Simulation summary

initially bare Si(100), with buckled dimers (p(2×2)), then modified (added H: 5.1 per nm²), recoil ejection of H from the surface, kick along the outward normal to the H atom, which has 1 H-Si bond to the surface and is outermost, 1.18 nm² cell at 0 K, one trajectory after a recoil of 3.707 eV by r2SCAN molecular dynamics -> ΔPE at 2.13 fs 1.09 eV, ΔPE at 4.93 fs 2.46 eV, ΔPE at 9.1 fs 3.10 eV, ΔPE at 15.05 fs 3.37 eV
fluorinated monoclinic HfO2(-111), with 18.3 F per nm², one impact of a neutral 25 eV Ar atom, incident at 75° from the normal, on a line that passes 0.66 Å from F 1.8 Å above the top and 1.29 Å from F 1.0 Å above the top, slab at 0 K, depths below the host's highest atom, negative above it by r2SCAN molecular dynamics (remark: one trajectory, not a mean) -> ΔPE at 1.2 fs -0.01 eV, ΔPE at 7.1 fs 0.03 eV, ΔPE at 13 fs 0.14 eV, ΔPE at 18.9 fs 0.24 eV, ΔPE at 24.9 fs 0.19 eV, ΔPE at 30.8 fs 0.09 eV
Si0.5Ge0.5(100)-(2×1), with one H on each dimer atom, recoil ejection of SiH from the surface, kick 50° from the outward normal at a random open azimuth to the group SiH as a whole, which has 3 Si-Ge bonds to the surface and whose Si lies 1.47 Å below the highest atom, 1.22 nm² cell at 0 K, one trajectory after a recoil of 8.626 eV by r2SCAN molecular dynamics -> ΔPE at 144.02 fs 6.32 eV
a-SiO2 with an areal Si-CH3 density of 4.1 per nm², one impact of a neutral 50 eV Ar atom, incidence angle 0° from the normal, closest approach of the incident line 0.98 Å to H 1.2 Å up and 1.54 Å to H 1.4 Å up from the top, substrate temperature 0 K, depths taken below the uppermost host atom, with negative values above it by r2SCAN molecular dynamics (remark: the total energy wasn't well conserved; one trajectory, not a mean; a learned potential made the glass) -> ΔPE at 0.8 fs 0.00 eV, ΔPE at 5 fs 0.24 eV, ΔPE at 9.2 fs 1.70 eV, ΔPE at 13.6 fs 5.31 eV, ΔPE at 18 fs 9.20 eV, ΔPE at 22.8 fs 12.36 eV
rearranged amorphous Si3N4 with F and NH, one impact of a neutral 5 eV O atom, polar angle 0°, aim 0.1 Å from highest Si, trajectory clearing F at 0.6 Å above the top by 0.69 Å and Si at 0.8 Å below the top by 0.10 Å, T_slab = 0 K, depth origin at the host's highest atom, positive downward by r2SCAN molecular dynamics (remark: the total energy wasn't well conserved; one trajectory, not a mean; a learned potential made the glass) -> ΔPE at 1.2 fs -0.02 eV, ΔPE at 9.3 fs 0.06 eV, ΔPE at 17.4 fs 1.14 eV, ΔPE at 29.9 fs 2.09 eV, ΔPE at 44.9 fs 1.60 eV, ΔPE at 56.9 fs -0.20 eV
Mo(110), with half a layer of O in threefold hollows (2×1), one impact of a neutral 35 eV Ar atom, incident along the normal, on a line that passes 0.97 Å from Mo 0.1 Å below the top and 1.70 Å from Mo at the top, slab at 0 K, depths below the host's highest atom, negative above it by r2SCAN molecular dynamics (remark: one trajectory, not a mean) -> ΔPE at 1 fs -0.04 eV, ΔPE at 6 fs -0.02 eV, ΔPE at 11 fs 0.24 eV, ΔPE at 16 fs 1.49 eV, ΔPE at 21.1 fs 7.99 eV, ΔPE at 25.4 fs 18.83 eV